Computed values

crystal; space group; case; method; remark; result
GaN; P6₃mc, No. 186; ordered alloy with magnesium at a site fraction x = 1/8 on the gallium sublattice, wurtzite phase, neutral Ga₇MgN₈ cell with P3m1 symmetry, under uniaxial tensile stress in the [0001] direction; DFT (r2SCAN); run without spin, though a magnetic state lies lower at the highest stress; "stored elastic energy at 1% elongation 1.0 meV/atom; stored elastic energy at 2.5% elongation 6.3 meV/atom; stored elastic energy at 5% elongation 25.6 meV/atom; stored elastic energy at 7.5% elongation 57.6 meV/atom; stored elastic energy at 10% elongation 101.0 meV/atom; stored elastic energy at 12.5% elongation 153.2 meV/atom"
an N vacancy near the interface of Si2N2O on Si(001); -; 2.4 Å into the amorphous Si2N2O from interface 1, at a site bonded to 3 Si; DFT (r2SCAN); "one site in one model; shallow levels aren't counted; the defect moves or rebonds away from this site"; stable charge q for EV ≤ EF ≤ EC of Si 1 e
pre-reactive complex for the protonolysis reaction TaF₄I + HI → TaF₃I₂ + HF in the gas phase; -; in the singlet electronic state; ωB97X-D3(BJ); -; "entropy difference ΔS vs. free reactants (298 K, 1 bar) -130.9 J/(mol K); sum of Hirshfeld charges on the atoms of the first reactant -0.26 e"
V₂AlC; P6₃/mmc, No. 194; Hf substitutional on vanadium; DFT (r2SCAN); not checked against measurements; dissolution energy of Hf with elemental bulk Hf and V as reference states 0.34 eV